Crystal & Symmetry & Functional & Result \\
\hline
C16H11Cl2NOS & P-1 & r2SCAN + SOC & valence spin splitting 0.00 meV; valence spin splitting coefficient α 0.00 eV Å; conduction spin splitting 0.00 meV; conduction spin splitting coefficient α 0.00 eV Å \\
CrYF7 & P21/c & r2SCAN+U shifted to the HSE06 gap & onset of direct absorption at 1 per μm 3.10 eV; computed onset above band gap 0.03 eV; onset of direct absorption at 10 per μm 4.47 eV; direct absorption at 589 nm 0.00 per μm; efficiency of an ideal solar cell 0.5 μm thick by direct absorption 2.2 % \\
TcMg2CaN4 & Pmn21 & r2SCAN shifted to the HSE06 gap & refractive index at long wavelengths 2.65; electronic permittivity 7.01; refractive index at 589 nm 1.67; birefringence at long wavelengths 0.231; birefringence at 589 nm 0.519; onset of direct absorption at 1 per μm 1.35 eV \\
IrNa2Fr2O4 & C2/m & r2SCAN meta-GGA & distance to the next valence band of its spin 0.31 eV \\
Sn2CuMgSr & I-4m2 & r2SCAN meta-GGA & states at the Fermi level per eV per atom of its element (Sr 4d) 0.18; states at the Fermi level per eV per atom of its element (Cu 3d) 0.087; states at the Fermi level per eV per atom of its element (Sn 5s) 0.021; states at the Fermi level per eV per atom of its element (Sn 5p) 0.35 \\
CdSr2O2I2 & P21/c & r2SCAN+rVV10 & electrons per atom (filled shells, Cd 4d) 9.9; band centre from the valence band top (filled shells, Cd 4d) -7.14 eV; electrons per atom (filled shells, O 2p) 5.3; band centre from the valence band top (filled shells, O 2p) -1.03 eV; electrons per atom (filled shells, I 5p) 5.7; band centre from the valence band top (filled shells, I 5p) -2.06 eV \\
C18H20Li2O12 & P-1 & r2SCAN+rVV10 & bulk over shear modulus 2.23; longitudinal sound speed 4.17 km/s; transverse sound speed 2.21 km/s; mean sound speed 2.47 km/s; Debye temperature 355 K; minimum lattice thermal conductivity 1.1 W/(m K) \\
Ti2ZrMg3N6 & C2/m & HSE06 hybrid DFT & computed band gap 1.51 eV \\
MgYLa & I4mm & r2SCAN meta-GGA & absorption of a small sphere in water (400 to 700 nm) 19 μm²/μm³; absorption of a small sphere in water (700 to 1350 nm) 5.4 μm²/μm³ \\
Pd3RhFe2 & Cmmm & r2SCAN meta-GGA & interband ε2 (3 eV) 15; interband ε2 (5 eV) 5.5 \\
Ti3NTe & Cmcm & r2SCAN meta-GGA & field gradient Vzz (N) -1.61 ×10²¹ V/m²; field gradient's asymmetry (N) 0.30; quadrupole coupling size (N) 0.797 MHz; highest NQR line (N) 0.658 MHz; field gradient Vzz (Te) -11.0 ×10²¹ V/m²; field gradient's asymmetry (Te) 0.66 \\
BiNa2Rb4P & P-6m2 & r2SCAN+rVV10 & formation energy -0.42 eV/atom \\
MgCa2SrF8 & P2/m & r2SCAN meta-GGA & electron mass (at 20° from the normal to the ab plane) 0.54 m_e; electron mass (at 20° from a) 0.57 m_e; electron mass (along b) 0.58 m_e \\
CsMoO8P2 & P21/c & r2SCAN+U & formation energy -2.40 eV/atom \\
Np3ThNa4S8 & R-3m & r2SCAN meta-GGA & formation energy -1.92 eV/atom \\
Pd2Ni6LaCaB2 & P6/mmm & r2SCAN meta-GGA & absorption of a small sphere in water (400 to 700 nm) 16 μm²/μm³; absorption of a small sphere in water (700 to 1350 nm) 5.0 μm²/μm³ \\
CaHfIrO6 & P-31c & r2SCAN + SOC & magnetic anisotropy constant 10.4 MJ/m³; magnetic anisotropy energy 7.8 meV per magnetic atom \\
NiSc2As2 & P63/mmc & r2SCAN meta-GGA & density 5.58 g/cm³ \\
Ba4Au3Al & Pmm2 & r2SCAN meta-GGA & colour CIELAB (L*) 74; colour CIELAB (a*) 4; colour CIELAB (b*) 15; colour CIELAB (C*) 15 \\
Sc4GeC2As & P-6m2 & r2SCAN meta-GGA & field gradient Vzz (Ge) -27.5 ×10²¹ V/m²; field gradient's asymmetry (Ge) 0.00; quadrupole coupling size (Ge) 130 MHz; highest NQR line (Ge) 21.7 MHz; field gradient Vzz (C) 0.29 ×10²¹ V/m²; field gradient's asymmetry (C) 0.00 \\
Sr3Au4Al7 & C2/m & r2SCAN meta-GGA & states at Fermi level with spin-orbit coupling 0.37 per eV per atom \\
Cr3Mo2V4 & P-3m1 & r2SCAN meta-GGA & reflectance (450 nm) 58 %; reflectance (550 nm) 60 %; reflectance (633 nm) 61 %; reflectance (650 nm) 62 % \\
Ir4WTa3 & Pmmm & r2SCAN meta-GGA & electrons per atom (filled shells, Ta 5d) 3.9; band centre from the Fermi level (filled shells, Ta 5d) -3.06 eV; electrons per atom (filled shells, W 5d) 4.9; band centre from the Fermi level (filled shells, W 5d) -2.90 eV; electrons per atom (filled shells, Ir 5d) 7.9; band centre from the Fermi level (filled shells, Ir 5d) -3.46 eV \\
LiVHP2O7 & P-1 & r2SCAN+U & computed band gap 3.03 eV \\